DFT (r2SCAN) predicts that tetragonal GdRu$_2$SiP [I4mm] has a mean atomic volume of 16 Å^3/atom.